DFT results

When one NH3 molecule in amorphous SiOₓ with x = 1.5 (modelled as Si44O66) is calculated with PBE0-D3(BJ) on r²SCAN+rVV10 geometries (remark: not checked against measurements; the glass is a bond-switching model), the solution energy at the most stable site (relative to the free gas, negative if bound, median of 5 cells) is -0.67 eV.

When one H2 molecule in a-La2Si2O7 is calculated with PBE0-D3(BJ) on r²SCAN+rVV10 geometries (remark: not checked against measurements; a learned potential made the glass), the solution energy at the most stable site (relative to the free gas, negative if bound, median of 5 cells) is -0.10 eV.

We ran r²SCAN+rVV10 on one Ne atom in a-ZrSiO4 (remark: not checked against measurements; a learned potential made the glass) and found that its solution energy at the most stable site (relative to the free gas, negative if bound, median of 5 cells) is -0.09 eV and its energy of solution from the free gas into the most stable site, zero-point energy included (negative if bound, median of 5 simulation cells) is -0.07 eV.

When one N2 molecule in a-Sc2O3 is calculated with r²SCAN+rVV10 (remark: not checked against measurements; a learned potential made the glass; for the intact gas, which may also react with the glass), the solution energy at the most stable site (relative to the free gas, negative if bound, median of 5 cells) is 1.80 eV and the energy of solution from the free gas into the most stable site, zero-point energy included (negative if bound, median of 5 simulation cells) is 1.88 eV.

When one triplet O2 molecule in amorphous GeS2 is calculated with rev-vdW-DF2 on r²SCAN+rVV10 geometries (remark: not checked against measurements; a learned potential made the glass; the search can miss sites where the gas takes an electron or reacts), the solution energy at the most stable site (relative to the free gas, negative if bound, median of 5 cells) is -0.22 eV.

We ran PBE0-D3(BJ) on r²SCAN+rVV10 geometries on one NH3 molecule in a-GeO2 (remark: not checked against measurements; a learned potential made the glass) and found that its solution energy at the most stable site (relative to the free gas, negative if bound, median of 5 cells) is -1.24 eV.

When one He atom in amorphous hydrogenated silicon-rich nitride (SiN:H) with 13 atomic percent hydrogen (simulation cell Si52N56H16) is calculated with r²SCAN+rVV10 (remark: not checked against measurements; the glass is a bond-switching model), the solution energy at the most stable site (relative to the free gas, negative if bound, median of 5 cells) is -0.02 eV and the energy of solution from the free gas into the most stable site, zero-point energy included (negative if bound, median of 5 simulation cells) is 0.00 eV.

When one HCl molecule in amorphous SiO2 of ordinary density, built by bond switching is calculated with r²SCAN on r²SCAN+rVV10 geometries (remark: not checked against measurements; the glass is a bond-switching model), the solution energy at the most stable site (relative to the free gas, negative if bound, median of 5 cells) is -0.20 eV.

When one Ne atom in a-LaAlO3 is calculated with r²SCAN+rVV10 (remark: not checked against measurements; a learned potential made the glass; in some cells a structure isn't fully relaxed, or a lower site may be missing), the solution energy at the most stable site (relative to the free gas, negative if bound, median of 5 cells) is 0.26 eV and the energy of solution from the free gas into the most stable site, zero-point energy included (negative if bound, median of 5 simulation cells) is 0.29 eV.

When one H2O molecule in a-La2Hf2O7 is calculated with r²SCAN on r²SCAN+rVV10 geometries (remark: not checked against measurements; a learned potential made the glass; for the intact gas, which may also react with the glass; in some cells a lower site may be missing, or the energy may include a settling of the glass), the solution energy at the most stable site (relative to the free gas, negative if bound, median of 2 cells) is -0.51 eV.

We ran r²SCAN on r²SCAN+rVV10 geometries on one Ar atom in a-Hf2Si2O5N2 (remark: not checked against measurements; a learned potential made the glass; in some cells the energy may include a settling of the glass) and found that its solution energy at the most stable site (relative to the free gas, negative if bound, median of 5 cells) is 0.46 eV.